Simulation summary

When monoclinic Rb2Na4Ag2SO3 in No. 6 is calculated with DFT-r2SCAN, the εs is 9.

When orthorhombic NbNi2 in No. 63 (+1.6% biaxial strain in the (001) plane) is calculated with MN12-SX, the DOS near EF (about ±0.2 eV) is 0.387 states/eV per atom.